Sr2ZrTiO6 (Fm-3m) by PET-MAD-S 1.6+D3(BJ) (machine-learned potential) (remark: doubtful: the cell and its end members may not have kept one structure) → energy of mixing ΔE_mix (reference states: SrTiO3 and SrZrO3, both in space group Pm-3m) 1.192 meV atom⁻¹